Simulation summary

Pd₂Pt₂Al in #139
functional: PET-OMat-S (machine-learned potential)
formation energy: -0.47 eV/atom

FeIr₇ in #225
functional: MACE-MPA-0 (machine-learned potential)
remark: not the ground state; without LO-TO splitting
highest zone-center phonon frequency: 194 cm-1

Mo₃Co₃Ni₂ in #25
functional: DFT (PBEsol)
bulk modulus: 247 GPa

Bi₃GaS₃Te₃ in #6
functional: HSE06 hybrid DFT
theoretical band gap: 1.08 eV

CsMg₂Cd₂As₃ in #47
functional: DFT (PBEsol)
remark: without LO-TO splitting
highest zone-center phonon frequency: 265 cm-1

Al₈SiCN₄S₂ in #38, uniaxial [100] strain of -3%
functional: DFT (PBEsol)
volume: 13.6 Å³/atom

MnNi₅Ga₂ in #139
functional: DFT-LDA
remark: not the ground state
net magnetic moment: 0.56 μB/atom

HfZr₃Pb₂As₂ in #164, P3̄m1 configuration, 0% heteroatomic pairs
functional: r2SCAN meta-GGA
volume: 22.8 Å³/atom

WMo₂S₃Se₃ in #8
functional: HSE06+D3(BJ)
theoretical smallest direct gap: 1.910 eV
hole mass (harmonic mean over directions): 0.643 m_e

MoMn₂Al₅ in #139
functional: SevenNet-l3i5 (machine-learned potential)
remark: without LO-TO splitting
highest zone-center phonon frequency: 347 cm-1

Cd₆S₂SeTe₃ in #156, -2.4% equibiaxial strain in (101̄0)
functional: Stillinger-Weber (force field)
energy relative to the unstrained cell: 10.28 meV/atom
mean in-plane stress, positive in tension: -2.338 GPa

Na4SO5 in I4
functional: MACE-MPA-0 (machine-learned potential)
formation energy: -1.57 eV/atom